First-principles data

* Σ21 (541)[-111] symmetric tilt grain boundary in fcc Ir: r²SCAN (remark: this method missed its lab check) grain boundary formation energy 1.904 J/m^2, area-normalized excess volume 0.36 Å
* the Σ13 (431)[-111] symmetric tilt grain boundary in diamond-cubic Ge: HSE (remark: not checked against measurements) σGB (grain boundary energy) 0.507 J/m^2
* Σ3 (111)[1-10] symmetric tilt grain boundary in bcc Fe: RPBE (remark: the same calculation in r2SCAN missed its lab check; a lower structure may exist) σGB (grain boundary energy) 1.554 J/m^2
* Σ15 (5-12)[11-2] symmetric tilt grain boundary in bcc Mo: r²SCAN (remark: this method missed its lab check) grain boundary formation energy 2.164 J/m^2, area-normalized excess volume 0.27 Å
* Σ83 (735)[11-2] symmetric tilt grain boundary in diamond-cubic Si: r²SCAN (remark: not checked against measurements) σGB (grain boundary energy) 0.866 J/m^2, BFV (boundary free volume per unit area) 0.19 Å
* the (210) twin boundary in MnP-type NiSi: GGA-PBEsol (remark: not checked against measurements) σGB (grain boundary energy) 0.779 J/m^2
* the asymmetric 46.8° grain boundary (1 -12 8)/(14 -3 2) (Σ19) in CsCl-type NiAl: GGA-PBEsol (remark: not checked against measurements) grain boundary formation energy 1.3 J/m^2
* the Σ75 (7-51)[11-2] symmetric tilt grain boundary in bcc W: RPBE (remark: the same calculation in r2SCAN missed its lab check) σGB (grain boundary energy) 2.451 J/m^2
* the (-311) twin boundary in β-Ga2O3: r²SCAN (remark: not checked against measurements) σGB (grain boundary energy) 1.022 J/m^2, BFV (boundary free volume per unit area) 0.24 Å
* (10-11) TB in WC (WC type): RPBE (remark: not checked against measurements) σGB (grain boundary energy) 1.932 J/m^2
* Σ13 (320)[001] symmetric tilt grain boundary in fluorite NiSi2: RPBE (remark: not checked against measurements) σGB (grain boundary energy) 0.788 J/m^2
* (123) twin in C54 TiSi2, with a the shortest axis and c the longest: RPBE (remark: not checked against measurements; a lower structure may exist) σGB (grain boundary energy) 1.424 J/m^2